First-principles data

Co3 Mo1 Si5 (space group P3m1, trigonal) by PET-OMat-S (machine-learned potential) -> stiffness matrix element C44 80.70 GPa, Poisson's ratio (Voigt–Reuss–Hill average) 0.290, isotropic aggregate V_P 6.787 km/s, polycrystalline shear wave velocity 3.694 km/s, Debye temperature from elastic wave velocities 517.2 K
Ca1 Ge2 Mg2 (space group I4/mmm, tetragonal) by PET-OMat-S (machine-learned potential) -> stiffness matrix element C44 16.09 GPa, Poisson's ratio (Voigt–Reuss–Hill average) 0.298, isotropic aggregate V_P 4.687 km/s, polycrystalline shear wave velocity 2.515 km/s, Debye temperature from elastic wave velocities 295.6 K
Co1 Fe4 Ir1 Si2 (space group P-4m2, tetragonal) by SevenNet-l3i5 (machine-learned potential) -> stiffness matrix element C44 109.9 GPa, Poisson's ratio (Voigt–Reuss–Hill average) 0.411, isotropic aggregate V_P 5.976 km/s, polycrystalline shear wave velocity 2.322 km/s, Debye temperature from elastic wave velocities 347.4 K
Pd1 Sb2 Sc1 (space group P4/nmm, tetragonal) by SevenNet-l3i5 (machine-learned potential) -> stiffness matrix element C44 11.91 GPa, largest normal-mode wavenumber at the simulation cell's Brillouin-zone center 162.4 cm⁻¹, Poisson's ratio (Voigt–Reuss–Hill average) 0.401, isotropic aggregate V_P 3.420 km/s, polycrystalline shear wave velocity 1.388 km/s, Debye temperature from elastic wave velocities 166.7 K
VIr3Ga2 (space group P4/mmm), at 5 GPa by r²SCAN -> stiffness matrix element C44 134.8 GPa, Poisson's ratio (Voigt–Reuss–Hill average) 0.321, isotropic aggregate V_P 5.297 km/s, polycrystalline shear wave velocity 2.722 km/s, Debye temperature from elastic wave velocities 380.8 K
Al4 Co1 Rh2 Ru1 (space group R-3m, rhombohedral) by PET-OMat-S (machine-learned potential) -> stiffness matrix element C44 105.4 GPa, Poisson's ratio (Voigt–Reuss–Hill average) 0.256, isotropic aggregate V_P 6.651 km/s, polycrystalline shear wave velocity 3.811 km/s, Debye temperature from elastic wave velocities 535.4 K
Co1 Ge1 Pd1 Si3 (space group R3m, rhombohedral) by MACE-MPA-0 (machine-learned potential) -> stiffness matrix element C44 46.46 GPa, Poisson's ratio (Voigt–Reuss–Hill average) 0.370, isotropic aggregate V_P 5.724 km/s, polycrystalline shear wave velocity 2.603 km/s, Debye temperature from elastic wave velocities 353.9 K
Si4 Ta1 Zr5 (space group P4/m, tetragonal) by PET-OMAD-S (machine-learned potential) -> stiffness matrix element C44 92.36 GPa, Poisson's ratio (Voigt–Reuss–Hill average) 0.254, isotropic aggregate V_P 5.783 km/s, polycrystalline shear wave velocity 3.323 km/s, Debye temperature from elastic wave velocities 421.4 K
Co4Pt3Ni3 (space group P3m1) by PET-OMat-S (machine-learned potential) -> stiffness matrix element C44 50.97 GPa, Poisson's ratio (Voigt–Reuss–Hill average) 0.331, isotropic aggregate V_P 4.875 km/s, polycrystalline shear wave velocity 2.449 km/s, Debye temperature from elastic wave velocities 351.1 K
ordered Cd0.5Hg0.5Se (space group R3m, rhombohedral) by GGA-PBEsol -> stiffness matrix element C44 12.80 GPa, Poisson's ratio (Voigt–Reuss–Hill average) 0.371, isotropic aggregate V_P 3.235 km/s, polycrystalline shear wave velocity 1.467 km/s, Debye temperature from elastic wave velocities 160.9 K
Hg3ZnSTe3 (space group R3m) by PET-OMat-S (machine-learned potential) -> stiffness matrix element C44 10.52 GPa, Poisson's ratio (Voigt–Reuss–Hill average) 0.333, isotropic aggregate V_P 2.854 km/s, polycrystalline shear wave velocity 1.429 km/s, Debye temperature from elastic wave velocities 149.8 K
Ag1 Ti1 (space group P4/mmm, tetragonal) by PET-OMAD-S (machine-learned potential) -> stiffness matrix element C44 74.26 GPa, Poisson's ratio (Voigt–Reuss–Hill average) 0.354, isotropic aggregate V_P 4.637 km/s, polycrystalline shear wave velocity 2.207 km/s, Debye temperature from elastic wave velocities 291.9 K
Cd3 Se5 Te1 Zn3 (space group P3m1, trigonal) by Stillinger-Weber (force field) -> stiffness matrix element C44 24.05 GPa, Poisson's ratio (Voigt–Reuss–Hill average) 0.292, isotropic aggregate V_P 4.203 km/s, polycrystalline shear wave velocity 2.278 km/s, Debye temperature from elastic wave velocities 255.4 K
Co1 Ni2 Zn1 (space group P4/mmm, tetragonal) by PET-OMat-S (machine-learned potential) -> stiffness matrix element C44 110.3 GPa, Poisson's ratio (Voigt–Reuss–Hill average) 0.307, isotropic aggregate V_P 5.608 km/s, polycrystalline shear wave velocity 2.961 km/s, Debye temperature from elastic wave velocities 437.4 K
C1 Hg3 N2 Ti9 (space group P-3m1, trigonal) by MACE-MPA-0 (machine-learned potential) -> stiffness matrix element C44 64.78 GPa, Poisson's ratio (Voigt–Reuss–Hill average) 0.267, isotropic aggregate V_P 5.091 km/s, polycrystalline shear wave velocity 2.869 km/s, Debye temperature from elastic wave velocities 389.0 K
Cd1 K1 Rb1 Te1 (space group F-43m, cubic) by optB88-vdW -> stiffness matrix element C44 14.51 GPa, Poisson's ratio (Voigt–Reuss–Hill average) 0.263, isotropic aggregate V_P 2.890 km/s, polycrystalline shear wave velocity 1.640 km/s, Debye temperature from elastic wave velocities 161.9 K
SrRu2O6 (space group P63/mcm) by MACE-MPA-0 (machine-learned potential) -> stiffness matrix element C44 19.45 GPa, Poisson's ratio (Voigt–Reuss–Hill average) 0.346, isotropic aggregate V_P 4.877 km/s, polycrystalline shear wave velocity 2.366 km/s, Debye temperature from elastic wave velocities 323.0 K
Ta8Nb2VMo (space group I4/mmm) by SevenNet-0 (machine-learned potential) -> stiffness matrix element C44 17.55 GPa, Poisson's ratio (Voigt–Reuss–Hill average) 0.447, isotropic aggregate V_P 4.132 km/s, polycrystalline shear wave velocity 1.275 km/s, Debye temperature from elastic wave velocities 165.9 K
Al1 Ga4 N1 P4 (space group R3m, rhombohedral) by PET-OMAD-S (machine-learned potential) -> stiffness matrix element C44 41.51 GPa, Poisson's ratio (Voigt–Reuss–Hill average) 0.285, empirical-model Hv 6.864 GPa, isotropic aggregate V_P 6.090 km/s, polycrystalline shear wave velocity 3.337 km/s, Debye temperature from elastic wave velocities 422.3 K
Al1 Co1 Mn6 (space group P4/mmm, tetragonal) by SevenNet-l3i5 (machine-learned potential) -> stiffness matrix element C44 113.6 GPa, Poisson's ratio (Voigt–Reuss–Hill average) 0.263, isotropic aggregate V_P 5.141 km/s, polycrystalline shear wave velocity 2.916 km/s, Debye temperature from elastic wave velocities 428.9 K
Al1 Ni1 Pd3 Sn1 (space group P-6m2, hexagonal) by PET-OMat-S (machine-learned potential) -> stiffness matrix element C44 11.03 GPa, Poisson's ratio (Voigt–Reuss–Hill average) 0.408
N4 Rb2 Ti1 W1 (space group I-4, tetragonal) by HSE (remark: doubtful: the cell is unstable against strain in DFT) -> stiffness matrix element C44 3.13 GPa, Poisson's ratio (Voigt–Reuss–Hill average) 0.384
Br3 Ca1 In1 (space group R3m, rhombohedral), using the CaInCl3 cell parameters by PET-OMAD-S (machine-learned potential) -> stiffness matrix element C44 21.57 GPa, Poisson's ratio (Voigt–Reuss–Hill average) 0.401, isotropic aggregate V_P 3.273 km/s, polycrystalline shear wave velocity 1.332 km/s, Debye temperature from elastic wave velocities 143.3 K
Al3 Ca3 O14 Sb1 Sn2 (space group P321, trigonal) by MACE-MPA-0 (machine-learned potential) -> stiffness matrix element C44 32.20 GPa, Poisson's ratio (Voigt–Reuss–Hill average) 0.384, isotropic aggregate V_P 5.380 km/s, polycrystalline shear wave velocity 2.337 km/s, Debye temperature from elastic wave velocities 331.9 K
C3 Hf2 V2 (space group R3m, rhombohedral) by MACE-MPA-0 (machine-learned potential) -> stiffness matrix element C44 76.72 GPa, Poisson's ratio (Voigt–Reuss–Hill average) 0.304, isotropic aggregate V_P 5.959 km/s, polycrystalline shear wave velocity 3.165 km/s, Debye temperature from elastic wave velocities 461.2 K
Al4 Cr1 Pt2 (space group R-3m, rhombohedral) by MACE-MPA-0 (machine-learned potential) -> stiffness matrix element C44 73.31 GPa, Poisson's ratio (Voigt–Reuss–Hill average) 0.277, isotropic aggregate V_P 5.533 km/s, polycrystalline shear wave velocity 3.073 km/s, Debye temperature from elastic wave velocities 409.1 K
B1 Cd1 Li1 N2 (space group I-4m2, tetragonal), using the LiMgBN2 cell parameters by r²SCAN -> stiffness matrix element C44 -27.69 GPa
ordered Hg0.75Zn0.25Se0.5Te0.5 (space group R3m, rhombohedral) by PET-OMat-S (machine-learned potential) -> stiffness matrix element C44 12.58 GPa, Poisson's ratio (Voigt–Reuss–Hill average) 0.339, isotropic aggregate V_P 2.840 km/s, polycrystalline shear wave velocity 1.403 km/s, Debye temperature from elastic wave velocities 147.7 K
Al1 Ba4 Mg3 (space group P4/mmm, tetragonal) by PET-OMAD-S (machine-learned potential) -> stiffness matrix element C44 17.33 GPa, Poisson's ratio (Voigt–Reuss–Hill average) 0.274, isotropic aggregate V_P 2.961 km/s, polycrystalline shear wave velocity 1.652 km/s, Debye temperature from elastic wave velocities 163.3 K
B1 Ga1 N2 (space group P-6m2, hexagonal) by PET-MAD-S 1.6+D3(BJ) (machine-learned potential) -> stiffness matrix element C44 3.02 GPa, Poisson's ratio (Voigt–Reuss–Hill average) 0.399
Cl1 Nd1 S1 (space group P4/nmm, tetragonal) by SevenNet-0 (machine-learned potential) -> stiffness matrix element C44 21.49 GPa, Poisson's ratio (Voigt–Reuss–Hill average) 0.336, isotropic aggregate V_P 4.540 km/s, polycrystalline shear wave velocity 2.256 km/s, Debye temperature from elastic wave velocities 266.2 K
LaRuCoSi2 (space group I-4m2) by PET-OMat-S (machine-learned potential) -> stiffness matrix element C44 84.14 GPa, Poisson's ratio (Voigt–Reuss–Hill average) 0.244, isotropic aggregate V_P 5.646 km/s, polycrystalline shear wave velocity 3.286 km/s, Debye temperature from elastic wave velocities 421.5 K